Simulation summary

| Formula | Symmetry | Method | net magnetization [μB per atom] |
|---|---|---|---|
| rhombohedral Cu$_{2}$Fe$_{3}$O$_{8}$Pd | R$\bar{3}$m, rhombohedral | r2SCAN+U | 0.00 |
| cubic F$_{6}$NaRb$_{2}$Zn | Fm$\bar{3}$m, cubic | r2SCAN | 0.10 |
| VWCr3 | Cmcm | r2SCAN | 0.00 |
| V12GaSi3 | Pmmm | r2SCAN | 0.24 |
| tetragonal Al$_{2}$CoFeHf$_{2}$Rh$_{2}$ | P$\bar{4}$m2, tetragonal | r2SCAN | 0.00 |
| monoclinic K$_{2}$NiZr$_{2}$F$_{12}$·6H$_{2}$O | P2$_{1}$/c, monoclinic | r2SCAN+U | 0.06 |
| rhombohedral IrRh$_{2}$Sr | R$\bar{3}$m, rhombohedral | r2SCAN | 0.07 |
| orthorhombic ULaRbS$_4$ | Imma | r2SCAN+rVV10 | 0.00 |
| triclinic Co$_{2}$Ir$_{5}$Ru$_{2}$ | P$\bar{1}$, triclinic | r2SCAN | 0.00 |
| Nb2VGe2 | P4/mbm | r2SCAN | 0.18 |
| triclinic Co$_{2}$MnO$_{24}$P$_{6}$Ti$_{3}$ | P1, triclinic | r2SCAN+U | 0.00 |
| orthorhombic CCoHf$_{3}$ | Cmcm, orthorhombic | r2SCAN | 0.00 |
| Fe2Ge3 | R-3c | r2SCAN | 0.00 |
| monoclinic AgGe$_{2}$HfO$_{7}$ | C2, monoclinic | r2SCAN | 0.00 |
| monoclinic CoLa$_{6}$Rh$_{2}$ | P2$_{1}$/c, monoclinic | r2SCAN | 0.04 |
| monoclinic As$_{2}$LiPu | Pm, monoclinic | r2SCAN | 0.00 |
| tetragonal CoMnTiV | P4mm, tetragonal | r2SCAN | 0.26 |
| monoclinic CrPb$_{2}$Se$_{6}$Tl$_{3}$ | C2/m, monoclinic | r2SCAN+rVV10 | 0.16 |
| monoclinic NiSbSe$_{4}$ | P2/m, monoclinic | r2SCAN+rVV10 | 0.00 |
| orthorhombic AlFeSc | Amm2, orthorhombic | r2SCAN | 0.56 |
| monoclinic Br$_{6}$Cs$_{2}$Cu$_{2}$K | C2/m, monoclinic | r2SCAN+U+rVV10 | 0.09 |
| monoclinic CrNa$_{2}$S$_{6}$Sb$_{2}$ | C2/m, monoclinic | r2SCAN | 0.20 |
| C4H20MnN4O18V6 | P-1 | r2SCAN+U+rVV10 | 0.09 |
| tetragonal Cu$_{2}$Mn$_{3}$O$_{8}$Se$_{2}$Sr$_{4}$ | I4/mmm, tetragonal | r2SCAN | 0.59 |